Simulation summary

When ScGaHfO5 (space group Pnma) is calculated with r2SCAN+rVV10, the formation energy is -3.29 eV/atom.

We ran r²SCAN on Al2Ni2ScSi (space group Cmcm) and found that its formation energy is -0.69 eV/atom.

When Sc2GeSe4 (space group Fd-3m) is calculated with r2SCAN+rVV10, the density is 4.46 g/cm3, the energy relative to competing phases is 88 meV/atom and the crystal binding energy relative to isolated atoms is 4.72 eV/atom.

When Cu3Na2O4 (space group C2/m) is calculated with HSE, the largest site-resolved magnetic moment is 0.69 μB, the magnetisation μ0M is 0.00 T and the energy advantage of parallel spin alignment over the best alternative arrangement is -14 meV per magnetic atom.

When BN (space group F-43m) is calculated with r²SCAN, the formation energy is -1.30 eV/atom. As measured, it has a formation enthalpy of -266.1 kJ/mol (cubic (c-BN), 298 K).

When Sr2CoTeSe5 (space group P21) is calculated with r²SCAN, the largest site-resolved magnetic moment is 0.31 μB, the magnetisation μ0M is 0.00 T and the abs((N_↑ − N_↓)/(N_↑ + N_↓)) at EF is 0.00 %.

We ran r²SCAN on AuIn2GaO5 (space group P-6m2) and found that its density is 8.21 g/cm3, its energy relative to competing phases is 11 meV/atom and its crystal binding energy relative to isolated atoms is 4.42 eV/atom.

When ZnV2Si3 (space group P4/mmm) is calculated with r²SCAN, the density is 5.39 g/cm3, the energy relative to competing phases is 102 meV/atom, the crystal binding energy relative to isolated atoms is 4.45 eV/atom and the D(EF) is 0.36 per eV per atom.

We ran r²SCAN on Bi2LaNa2Cs (space group Pmmn) and found that its formation energy is -0.74 eV/atom.

When Ga3HgLiSb4 (space group P-43m) is calculated with r2SCAN+rVV10, the density is 6.07 g/cm3, the crystal binding energy relative to isolated atoms is 2.69 eV/atom and the D(EF) is 0.003 per eV per atom.

We ran r²SCAN on PtFe3MnB4 (space group P4_2mc) and found that its total magnetic moment per atom is 0.00 Bohr magnetons per atom.

When TiCoPd2 (space group P4/mmm) is calculated with GGA-PBEsol, the largest site-resolved magnetic moment is 0.99 μB, the magnetisation μ0M is 0.17 T, the abs((N_↑ − N_↓)/(N_↑ + N_↓)) at EF is 86 % and the energy advantage of parallel spin alignment over the best alternative arrangement is 29 meV per magnetic atom.

We ran r²SCAN on CoCrThYSi4 (space group Pmmn) and found that its bulk elastic modulus is 120 GPa.

When Au2PtO5 (space group Imma) is calculated with r²SCAN, the calculated band-gap energy is 0.00 eV.

When the Zr6N7(001) surface (space group Cmcm) is calculated with r²SCAN, the vacuum work function is 3.62 eV.

When Mn2InC (space group P63/mmc) is calculated with r²SCAN, the G is 91 GPa and the Young's modulus is 222 GPa.